* BaPbNb<sub>2</sub>O<sub>6</sub> in #123: DFT (PBEsol) lowest zone-center optical phonon frequency (negative if imaginary) -35.72 cm-1